First-principles data

Q: What does GLLB-SC give for defect chalcopyrite ZnGa2Se4 (space group I-4) (+3% biaxial strain in the (001) plane, other dimensions held)?
A: The harmonic average of the effective mass of holes over crystal directions is 0.502 m₀.

Task: estimate the LDA result for GaAl3N4 (space group Cm) (-2.25% biaxial strain in the (001) plane).
Answer: harmonic average of the effective mass of holes over crystal directions 0.692 m₀, strain energy 13.67 meV/atom and average in-plane stress (σxx + σyy)/2 (tensile > 0) -9.622 GPa

Q: What does LDA give for zinc aluminum selenide (space group I-42m) (remark: doubtful)?
A: The harmonic average of the effective mass of holes over crystal directions is 0.384 m₀.

Q: What does PBE give for HfO3Zn (space group R3c) ((11-20) biaxial strain, ε∥ = +2%, ε⊥ = 0) (remark: doubtful: a control may not isolate what it is meant to, or may not be quite as described)?
A: The harmonic average of the effective mass of holes over crystal directions is 1.524 m₀, the strain energy is 7.676 meV/atom and the average in-plane stress (σxx + σyy)/2 (tensile > 0) is 4.860 GPa.

Q: What does r2SCAN give for antifluorite potassium hexabromoplatinate(IV) (at 2 GPa) (remark: doubtful)?
A: The harmonic average of the effective mass of holes over crystal directions is 0.937 m₀.

Task: estimate the PBE+D3 result for LiBaGaP2 (space group I-4m2) (+2% uniaxial strain along [001], other dimensions held).
Answer: harmonic average of the effective mass of holes over crystal directions 0.246 m₀, strain energy 2.310 meV/atom and axial stress under uniaxial loading (tensile positive) 1.798 GPa

Q: What does rev-vdW-DF2 give for Ge2SbScTe5 (space group P3m1) (-1% uniaxial deformation along [11-20])?
A: The harmonic average of the effective mass of holes over crystal directions is 0.133 m₀, the strain energy is 0.599 meV/atom and the axial stress under uniaxial loading (tensile positive) is -0.629 GPa.

Q: What does GLLB-SC give for AsIPbSr (space group Pmm2)?
A: The harmonic average of the effective mass of holes over crystal directions is 0.827 m₀.